{"formula": "Li4Sr3Sn2N6", "sg": "C2/m, monoclinic", "xc": "DFT (PBEsol)", "ΔH_f [eV per atom]": -0.5}
{"formula": "MgY2Ag", "sg": "P4/mmm, tetragonal", "xc": "DFT (LDA)", "frequency of the lowest Γ-point optical mode (negative values denote imaginary frequencies) [cm⁻¹]": 99.18}
{"formula": "Ba3Lu2Se6", "sg": "I4/mmm", "xc": "MACE-MPA-0 (machine-learned potential)", "B_0 [GPa]": 41}
{"formula": "MoAsP", "sg": "C2/m, monoclinic", "xc": "DFT (r2SCAN)", "ΔH_f [eV per atom]": -0.3}